DFT results

According to HSE06, Mo1 N5 Ta2 W2 in P3m1 (uniaxial strain ε = +2.4% along [0001]) has a volume of 10.4 Å³/atom.
Measurements on KTaO3 (Pm-3m) find a shear modulus of 124 GPa, a Young's modulus of 316 GPa and a Poisson's ratio of 0.27. At the PBEsol level, potassium metatantalate (KTaO₃) in R3̄ shows a shear modulus (Hill average) of 34.95 GPa, a Young's modulus (Hill average) of 91.55 GPa, an energy relative to the Pm-3m structure of 46.57 meV/atom, a Poisson's ratio (Hill average) of 0.309 and a longitudinal speed of sound in a polycrystal of 4.642 km/s.
According to PBEsol, O6 Se1 Te1 in R3̄ (uniaxial strain ε = -1.2% along [0001]) (remark: without LO-TO splitting) has a highest zone-center phonon of 743 cm-1.
At the PBEsol level, Ga2 In1 La1 Pd1 in I4̄m2 (keeping the LaPdHgGa₂ lattice) shows a lowest optical phonon at the zone centre (negative if imaginary) of 31.60 cm⁻¹.
At the HISS level, RbCd2BO3Cl2 in R32 shows a theoretical band gap of 5.01 eV.
According to WC, hcp metallic silver in P6₃/mmc (+1% biaxial strain parallel to (112̄0)) has a density of states within about 0.2 eV of the Fermi level of 0.283 states/eV per atom and a mean Fermi velocity of 13.50 10⁵ m/s.
According to HISS, full-Heusler MnCo₂Al has a theoretical band gap of 0.00 eV.
According to HSE06, Ni1 V5 in Cmmm has a theoretical band gap of 0.00 eV.
At the r²SCAN level, NiCu2Al in F-43m (remark: without LO-TO splitting) shows a highest zone-center phonon of 318 cm-1.
At the r²SCAN level, Pd10ZnIn in C2/m shows a mean distance from the In site to its 12 nearest neighbours of 2.799 Å.
According to PET-OMAD-S (machine-learned potential), Ag1 S2 Sc1 in P3m1 has a volume of 20.0 Å³/atom.
At the PBEsol level, rock-salt tantalum(II) oxide shows a density of states within about 0.4 eV of the Fermi level of 0.644 states/eV per atom.
At the MACE-MPA-0 (machine-learned potential) level, Cu1 Mo3 in Cmmm shows a volume of 15.1 Å³/atom.
According to PBEsol, Cd2 Ge1 Sb4 Si1 in I4̄ has a lowest optical phonon at the zone centre (negative if imaginary) of 32.78 cm⁻¹, a mean lattice thermal conductivity at 300 K of 4.753 W/(m K), a lattice thermal conductivity across the c axis at 300 K of 4.981 W/(m K), a lattice thermal conductivity along the c axis at 300 K of 4.296 W/(m K) and a mean lattice thermal conductivity at 300 K with a single isotope of each element of 4.807 W/(m K).
According to r²SCAN, Ca2 N1 P1 Sr1 in P4/mmm has a theoretical smallest direct gap of 0.725 eV.
When Cu2ZnSnS4 (I-42m) is measured, a = 5.427, c = 10.848 Å (kesterite, powder, X-ray diffraction) and the density is 4.567 g/cm³ (kesterite, powder, X-ray density, X-ray diffraction). At the r²SCAN level, Cu2ZnSnS4 in I-42m shows a lattice constant a of 5.404 Å, a lattice constant c of 10.85 Å, a density of 4.604 g/cm³, a mean distance to the nearest neighbour of 2.320 Å, a shortest distance from Zn to its first shell of neighbours of 2.348 Å and a longest distance from Zn to its first shell of neighbours of 2.348 Å.